Calculated properties

Li4ScNbN4 in P2/m, -3% uniaxial strain along [100], other dimensions held by GGA-PBEsol => conduction-band effective mass 0.61 m₀